{"formula": "tetragonal NbW2", "sg": "I4/mmm", "xc": "LDA", "Debye temperature from elastic constants [K]": 370.7}
{"formula": "monoclinic YTaSe4", "sg": "P2/c", "xc": "PBEsol", "Debye temperature from elastic constants [K]": 197.1}
{"formula": "MgHg2S3", "sg": "I-4m2", "xc": "PBEsol", "Debye temperature from elastic constants [K]": 192.4}
{"formula": "tetragonal MgCd2Te3", "sg": "I-4m2", "xc": "PBEsol", "Debye temperature from elastic constants [K]": 165.5}